Within vdW-DF-cx, LaMnSbO6 in P312 is found to have a CBM effective mass of 1.13 mₑ. Cs3K2RbS6 in Imm2 was studied in GGA-PBEsol, where its CBM effective mass equals 0.72 mₑ. Cs4Ca2Cl4IBr3 in Amm2 was studied in r²SCAN, where its CBM effective mass equals 0.38 mₑ. ordered Si0.5Ge0.5S2 in P21 was studied in PBEsol+D3(BJ), where its CBM effective mass equals 0.97 mₑ. A freestanding sheet of ZrSe2 (zirconium(IV) selenide) in P63mc (4 layers) was studied in TASK, where its CBM effective mass equals 0.43 mₑ. Sn2Ge2SeSTe2 in Pm was studied in rev-vdW-DF2 (remark: doubtful), where its CBM effective mass equals 0.25 mₑ. HfSeH2 in R-3m was studied in rVV10, where its CBM effective mass equals 0.47 mₑ. Within optB88-vdW, Sr2AuN in R3m is found to have a CBM effective mass of 0.17 mₑ. Within r2SCAN+SOC, CsLaTe2 in R3m is found to have a CBM effective mass of 0.66 mₑ. Within DFT-LDA, a freestanding sheet of ordered GaTe0.5S0.5 in C2/m (1 layer) is found to have a CBM effective mass of 0.19 mₑ. YBi3O4Se2 in Amm2 was studied in SG4, where its CBM effective mass equals 0.55 mₑ. Within r2SCAN+D3(BJ), ZrW2O8 (zirconium tungstate) in P-3m1 (remark: doubtful: it relaxed to a cell whose proportions differ from the given one's by over 8%) is found to have a CBM effective mass of 0.81 mₑ. MgAg2TiS4 in I-4 was studied in DFT-LDA, where its CBM effective mass equals 1.03 mₑ. Cs4HF2Br in Pmmm was studied in DFT-LDA, where its CBM effective mass equals 0.51 mₑ. InGaSeTe in P3m1 was studied in r2SCAN+D3(BJ), where its CBM effective mass equals 0.16 mₑ. Ag4In4Se3S5 in P1 was studied in r²SCAN, where its CBM effective mass equals 0.11 mₑ.